LaRu2B2 in No. 70 by HSE06 → density of states within about 0.2 eV of the Fermi level 0.275 states/eV per atom
Hf3Zr2V3N8 in No. 160 by PET-OMat-S (machine-learned potential) → energy of formation -1.49 eV per atom
Ti3Ru2 in No. 123 by HSE12 → computed band gap 0.00 eV
6R-tantalum diselenide, Bi substitutional on Se (Bi_{Se}) (site 1 of 4), 1-in-16 replacement by SCAN+rVV10 (remark: doubtful: the cells may differ in a second way, such as a distortion that only some of them made, so their differences needn't come from the stated change) → density of states within about 0.4 eV of the Fermi level 0.517 states/eV per atom
Pt3In2 in No. 194, Ta substitutional on In (Ta_{In}) (site 2 of 3), 1-in-16 replacement by MACE-MPA-0 (machine-learned potential) → substitution energy 0.76 eV
Sr3IrN3 in No. 176, neutral Ir interstitial (Ir_{i}), 28-atom simulation cell by PBEsol → density of states within about 0.4 eV of the Fermi level 0.593 states/eV per atom
scheelite-type LiBiF4 by PBEsol+D3(BJ) (remark: doubtful: it includes the strain energy of another functional's geometry) → energy of formation -2.62 eV per atom
W3MoMn8 in No. 156 by HSE12 → density of states within about 0.4 eV of the Fermi level 0.705 states/eV per atom
La2MnAu3Ge4 in No. 115, neutral Ge vacancy (V_{Ge}) (site 3 of 3), 30-atom simulation cell by r2SCAN → mean outward shift of the defect site's first shell of neighbours -0.448 Å, largest shift of a host atom 2.220 Å
GaSb (gallium antimonide), Ir substitutional on Ga (Ir_{Ga}), 1-in-16 replacement by PET-OMat-S (machine-learned potential) → substitution energy 1.48 eV
KRuO3 in No. 166 by SevenNet-l3i5 (machine-learned potential) → elastic constant C44 13.87 GPa, Poisson's ratio (Hill average) 0.363, longitudinal speed of sound in a polycrystal 4.600 km/s, transverse speed of sound in a polycrystal 2.131 km/s, elastic Debye temperature 292.2 K
Cu4Mg2SiGeSe7S in No. 6 by HSE06 → volume 22.0 Å³ per atom
RhPd2In4 in No. 139, neutral Rh-on-In antisite defect (Rh_{In}), 28-atom simulation cell by r²SCAN+SOC → density of states within about 0.4 eV of the Fermi level 0.433 states/eV per atom
Si6Ge5S in No. 6, middle dopant–dopant configuration by r2SCAN → computed gap between filled and empty levels 0.000 eV
Zr6AlO in R-3 by r²SCAN+SOC → density of states within about 0.2 eV of the Fermi level 0.811 states/eV per atom
NaCuMnSe2 in Cm by r2SCAN → largest spin moment on one atom 4.267 μB